Calculated properties

According to r2SCAN+rVV10, an unsupported w-ZnO(0001) film (P6_3mc, 10 cation layers) (before adsorption) (remark: not checked against measurements; the relaxation didn't fully converge; unsure, as the film's gap is nearly or fully closed in r2SCAN+rVV10) has a vacuum level at the polarization's positive face minus that at its negative face of -3.43 eV.
At the r2SCAN+rVV10 level, a free-standing ZrO₂ slab (parent phase: polar orthorhombic Pca21, orientation: (111), cation layers: 5) (c as the polar axis, uptake of 4 H₂O per surface in a 46 Å² cell) (remark: not checked against measurements; some molecules are loosely bound and turn easily; sensitive to the arrangement of H) shows a vacuum level at the polarization's positive face minus that at its negative face of -3.08 eV and a change in ionisation energy from the bare film (from the bulk band edge, mean of both faces) of -0.72 eV.
At the LDA on r2SCAN+rVV10 geometries level, a free-standing HfO₂ slab (parent phase: polar orthorhombic Pca21, orientation: (111), cation layers: 5) (polar direction c, strained +1.5% along both in-plane directions, compensating ions added per 46 Å² cell: 1 OH⁻ on the positive side, 1 H⁺ on the negative side) (remark: not checked against measurements; sensitive to the arrangement of H) shows a vacuum level at the polarization's positive face minus that at its negative face of 0.54 eV.
At the PBEsol on r2SCAN+rVV10 geometries level, a free-standing Hf₀.₅Zr₀.₅O₂ slab (parent phase: polar orthorhombic Pca21, orientation: (001), cation layers: 6) (polar axis c, Hf and Zr in alternate planes, at +1.5% biaxial strain, with 1 × (OH⁻ added on the positive face and H⁺ added on the negative face) per 27 Å² cell) (remark: not checked against measurements; sensitive to the arrangement of H) shows a vacuum level at the polarization's positive face minus that at its negative face of 0.36 eV.
According to LDA on r2SCAN+rVV10 geometries, an unsupported w-AlN(0001) film (P6_3mc, 6 cation layers) ((2×2) cell, F⁻(ads) on the + face, H⁺(ads) on the − face, 4 of each per 33 Å²) (remark: not checked against measurements; unsure, as the film's gap is nearly or fully closed in r2SCAN+rVV10; sensitive to the arrangement of H) has a vacuum level at the polarization's positive face minus that at its negative face of 5.19 eV.